First-principles data

Compound	Method	Remark	Electron barrier height [eV]
Nb0.8Hf0.2O1.75N0.44/GaN	r2SCAN with hybrid band edges	a learned potential made the glass; this method failed a lab check: barrier for electrons	0.621